Simulation summary

Crystal  Space group  Theory  Remark  E_mix (ref. Sc2AlIn3N6 and Sc2AlGa3N6, both C2/m) [meV/atom]
Sc2AlIn2GaN6  C2  r2SCAN+rVV10  doubtful: it includes the strain energy of another functional's geometry  20.06